Computed values

formula; space group; functional; remark; formation energy referenced to the I4/mcm phases of SrTiO₃ and PbTiO₃ [meV/atom]
Ti₂PbSrO₆; I4̄2m, No. 121; MACE-MPA-0+D3(BJ) (machine-learned potential); doubtful: the cell and its end members may not have kept one structure; -10.32